We ran DFT-r2SCAN on a (221̄)-oriented GeTeO₅ surface (C2/c) and found that its surface energy per unit area is 1.12 J m⁻².